Computed values

When the step Al(C2H5)2(ad) + [Co(tmeda)Cl2](ad) → Al(C2H5)2Cl(ad) + [Co(tmeda)Cl](ad) at the Al/Co-terminated (110) face of CoAl (tmeda: tetramethylethylenediamine) is calculated with harmonic transition-state theory on optB88-vdW//rev-vdW-DF2 (remark: the same calculation in rev-vdW-DF2 missed its lab check on barriers; only an estimate, as no saddle converged), the log10 k_fwd (s⁻¹ per site, unit coverages) at 200 °C is 8.3, the log10 k_fwd (s⁻¹ per site, unit coverages) at 300 °C is 8.9, the log10 k_fwd (s⁻¹ per site, unit coverages) at 400 °C is 9.4 and the log10 of the reverse rate constant in s⁻¹ at 300 °C, per site at unit coverages is 2.4. We ran r²SCAN on r²SCAN+rVV10 geometries on a C atom (bonded to 3 H and N; one of 2 alike) of intact adsorbed HNMe2 on Si(100)-(2×1):F with F–Si–Si–F dimers (surface concentration Γ = 0.85 nm⁻²) and found that its Bader charge on C in the ground state is 0.26 e, its Bader charge on C in the core-hole state, including the charge of the hole is -0.77 e and its Bader electron gain ΔN of the adsorbate in response to core ionization (overestimates the transferred charge) is 0.16. When the aluminum–nitrogen complex (Al_Hf–N_O) in monoclinic hafnium dioxide (charge +1, spin 1/2, on the O site with 3 Hf at a mean 2.08 Å, about C1 symmetry, nucleus: Al with 4 O at 1.86 to 1.89 Å and 1 N at 1.88 Å, part of the defect, 1.88 Å from the atom with the most spin) is calculated with DD-PBE0 on HSE06 geometries (remark: this charge is never the stable one), the ²⁷Al quadrupolar coupling constant is -10.8 MHz and the local spin population from Voronoi analysis is -0.002 electrons. We ran RPBE ΔSCF on r²SCAN+rVV10 geometries on a Cl atom (bonded to Si and Co of the surface) of reacted GeCl4 (split into Cl3Ge (on Co and Si) and Cl (on Co and Si)) on uncovered (111) face of CoSi2 with a terminal silicon–cobalt–silicon trilayer (surface concentration Γ = 0.91 nm⁻²) (remark: not checked against measurements; other products may be lower) and found that its Cl 2p3/2 core-level shift (CLS) from Cl bound to Ge in gas-phase GeCl4 after conversion to the vacuum scale by adding the adsorbate-free surface's work function is -2.51 eV. We ran r²SCAN on an O atom (bonded to 1 In and 2 Ga; 2.48 Å from the defect) at interstitial H (charge -1; as a hydroxyl; nearest metals Ga at 2.5 Å, Ga at 2.6 Å, Zn at 2.6 Å, Ga at 2.8 Å and Zn at 2.9 Å) in InGaZnO4 (amorphous, quench rate = 270 K/ps) (remark: such values missed their lab check; a learned potential made the glass; it may ionize in a larger cell; metals trap two of the electrons, and in HSE06 such forms are almost never as stable as charge +1) and found that its ¹⁷O quadrupole coupling constant (C_Q) is 4.97 MHz and its quadrupolar asymmetry parameter ηQ is 0.36. When RuH2(PF3) on Ru(0001) is calculated with RPBE//rev-vdW-DF2 (remark: the same calculation in rev-vdW-DF2 missed its lab check), the formation energy relative to Ru(s), HF(g), PH3(g) and H2(g) is -1.34 eV. We ran r²SCAN on an O atom (bonded to 1 In and 2 Ga; to 2 In and 1 Ga without the defect; 3.79 Å from the defect) at an O vacancy holding one H (charge +1; as H on metal; the missing O was bonded to 1 In, 1 Ga and 2 Zn; nearest metals Zn at 1.9 Å, Zn at 2.0 Å, Ga at 2.9 Å, Ga at 3.0 Å and In at 3.7 Å) in amorphous In-Ga-Zn oxide (In:Ga:Zn = 4:2:3) (remark: not checked against measurements; a learned potential made the glass; includes a lasting rearrangement of the glass; without the cell's charged background, about 0.2 eV higher per unit of positive charge; with the core hole its sign may differ) and found that its O 1s XPS binding energy shift (initial-state approximation) referenced to the mean of all O sites in the defect-free film is -0.53 eV and its defect-induced initial-state shift in the O 1s binding energy of the same atom is -0.24 eV. We ran RPBE on rescaled r²SCAN geometries on a free-standing 0.75 nm thick (100) film of RuAl (space group Pm-3m) (5 atomic layers, both faces Al-terminated, with 5.6 F atoms/nm² adsorbed in an ordered layer on the top face) (remark: this method missed its lab check on elements' work functions) and found that its mean work function φ (upper and lower surfaces) is 4.65 eV. When Mo(111): cyclo[C(CC)CHCH(O)CHCHCH]* → cyclo[C(CC)CCH(O)CHCHCH]* + H* is calculated with r²SCAN+rVV10//rev-vdW-DF2 (remark: not checked against measurements), the surface reaction energy ΔE, each adsorbate in its own cell is -0.38 eV. When heavily lutetium-doped In2O3 (Ia-3) with 6.25% indium-site substitution (1.9×10²¹ cm⁻³) (periodic array of neutral dopants, site beside 6 O, at the undoped r2SCAN lattice, site symmetry 2) is calculated with r²SCAN (remark: not checked against measurements; another form is close in energy, and other methods may prefer it), the avg. NN bond length at the Lu atom is 2.201 Å, the shortest Lu nearest-neighbor distance is 2.153 Å, the maximum Lu–ligand bond length is 2.253 Å, the Lu off-center displacement is 0.01 Å, the avg. NN bond length of the replaced host atom (undoped) is 2.189 Å and the mean lattice strain Δa/a on cell relaxation is 0.082 %. We ran RPBE on r²SCAN geometries on slip by 1/2[1-10] on (110) in NiSi2 (nickel disilicide) (space group Fm-3m, cubic) (glide plane in the 1.90 Å interlayer gap) (remark: not checked against measurements) and found that its unstable stacking fault energy γ_usf with relaxation only normal to the slip plane is 1330 mJ/m². When the reaction Hf(NEtMe)4 → Hf(NEtMe)3* + NEtMe* (with further changes of bonds; Hf(NEtMe)4 = tetrakis(ethylmethylamido)hafnium) on clean (001) surface of C54-type TiSi2 (cell footprint 1.57 nm²) is calculated with r²SCAN+rVV10 (remark: not checked against measurements; other bonds change too; the slab has a lower form), the reaction energy with the products still adsorbed, referenced to the separated reactants is -3.00 eV. When an O atom (bonded to 3 In and 1 Ga; 2.70 Å from the defect) at interstitial H (charge -1; as a hydroxyl; nearest metals In at 2.4 Å, In at 2.4 Å, In at 2.5 Å, In at 2.9 Å and Ga at 3.0 Å) in amorphous In-Ga-Zn oxide (In:Ga:Zn = 4:1:1) is calculated with r²SCAN (remark: such values missed their lab check; a learned potential made the glass; metals trap two of the electrons, and in HSE06 such forms are almost never as stable as charge +1; includes a lasting rearrangement of the glass), the ¹⁷O quadrupole coupling constant (C_Q) is 2.24 MHz and the quadrupolar asymmetry parameter ηQ is 0.79. We ran HSE06 (partly with r²SCAN force constants) + T-matrix and Boltzmann transport on aluminum at an interstitial site (Al_i) in bixbyite indium sesquioxide (charge +3, defect conc. 1E20 cm-3, w/o free-carrier scattering) (remark: the same calculation in r2SCAN missed its lab check on dopants that give free carriers; the defect's scattering is probably a little low) and found that its thermal conductivity (lattice part, 200 K) is 12.0 W/mK, its thermal conductivity (lattice part, 400 K) is 6.74 W/mK and its thermal conductivity (lattice part, 600 K) is 4.99 W/mK. When the gas-phase dissociative electron attachment e⁻ + Mo(cod)(CO)2 → Mo(CO)2⁻ + cod (cod: 1,5-cyclooctadiene) is calculated with PBE0-D3(BJ)//ωB97X-D3(BJ) (remark: not checked against measurements), the thermodynamic threshold energy at 0 K is 1.72 eV. When an O vacancy near the interface of orthorhombic Hf0.5Zr0.5O2(100) on amorphous SiO2 (0.3 Å into the orthorhombic Hf0.5Zr0.5O2 from interface 1, total charge +2, reaction: H in the O vacancy + H on a nearby anion → the vacancy + H2) is calculated with HISS (remark: one path at one site in one model; an end point may not be fully relaxed; more than one step, with one saddle converged; the path dips below its end; not checked against measurements), the reverse barrier is 0.60 eV. We ran ωB97M(2)//PBE0-D3(BJ) on the gas-phase reaction InH2(NEtMe) → InH3 + MeN=CHMe (remark: not checked against measurements) and found that its reaction enthalpy at 298 K is 96.4 kJ/mol. We ran ωB97M-V//ωB97X-D3(BJ) on the gas-phase DEA pathway from InH(NH2)2 to the fragment anion NH2⁻ and its neutral counterpart InH(NH2) (remark: not checked against measurements) and found that its thermodynamic threshold energy at 0 K is 2.53 eV. We ran r²SCAN+rVV10 on cerium-doped HfO2 in the polar Pca2_1 phase, Ce on 12.5% of cation sites ((001) film, in-plane biaxial strain +2%, a single quasi-random Hf28Ce4O64 configuration) and found that its density is 9.736 g/cc and its effective polar optical phonon frequency is 272 cm⁻¹. We ran r²SCAN-D4//ωB97X-D3(BJ) on the TeO2⁻ + O dissociation channel of electron attachment to an isolated TeO3 molecule (remark: not checked against measurements) and found that its thermodynamic threshold energy at 0 K is -0.26 eV. We ran ωB97X-D3(BJ) on gaseous FeI2 (name: iron diiodide) and found that its r(Fe-I) (center to ligand) is 2.463 Å and its I–Fe–I angle is 180 deg. When polar orthorhombic (Pca21) HfO2 with Al on 6.25% of the cation sites and compensating vacancies on 1.56% of the O sites ((001) film at 0% biaxial strain, one quasi-random Hf30Al2O63 cell, uniform polarization reversal with oxygen crossing the cation planes, through Pbcm) is calculated with r²SCAN (remark: the same calculation in r2SCAN+rVV10 missed its lab check; real films switch at far lower fields), the intrinsic coercive field from the maximum slope of the switching path, forward is 20.2 MV/cm and the intrinsic coercive field for backward switching, from the steepest slope of the energy path is 16.8 MV/cm. We ran r²SCAN + T-matrix and Boltzmann transport on gallium-site arsenic (As_Ga) in α-gallia (space group R-3c, rhombohedral) (uncharged defects, concentration 1×10^20 cm^-3) (remark: this method missed its lab check) and found that its average rate of phonon scattering by defects at 1.5 THz is 2.0 ns⁻¹, its average rate of phonon scattering by defects at 2 THz is 10 ns⁻¹, its average rate of phonon scattering by defects at 3 THz is 140 ns⁻¹, its average rate of phonon scattering by defects at 4 THz is 80 ns⁻¹, its average rate of phonon scattering by defects at 6 THz is 40 ns⁻¹ and its average rate of phonon scattering by defects at 8 THz is 59 ns⁻¹. We ran ωB97X-D3(BJ) on the vapor-phase ligand metathesis of RhF6 with BH3 giving RhHF5 and BH2F and found that its first reactant's reacting Rh–F bond length is 1.81 Å, its Mayer bond order of the reacting Rh-F bond in the first reactant is 0.90, its Rh partial charge in the first reactant (Hirshfeld scheme) is 1.05 e, its reacting B-H bond distance in reactant 2 is 1.20 Å, its Mayer's bond order for the reacting boron-hydrogen bond in the second-listed reactant is 0.98 and its Hirshfeld charge on B in the second reactant is 0.18 e.